crystal; symmetry; system; theory; result
Cu₂AsO₄; I4₁/amd; neutral point defect V_O; r2SCAN with the RPA's correction; V_O formation energy (RPA-corrected) 2.15 eV
AgCoTe4; P21/c; (010) surface, slab: large; RPBE; "RPBE ΔE_ads(*H) 0.08 eV; RPBE ΔE_ads(*Cl) -0.16 eV; hydrogen adsorption energy minus chlorine adsorption energy calculated with the RPBE functional 0.23 eV"
Ra3GaN3; P4/mmm; (110) surface; DFT-r2SCAN; γ_surf 0.31 J/m²
La₄Ni₁₇Ru₃; P6̄2m; -; DFT-r2SCAN; "crystallographic density D_x 8.78 g/cm3; signed distance to the hull of all other phases (positive above) 44 meV/atom; cohesive energy E_c 4.91 eV/atom; electronic density of states at the Fermi level N(E_F) 0.98 per eV per atom"